Q: What does DFT (PBE) give for BeS in P63/mmc?
A: The volume is 12.4 Å³/atom.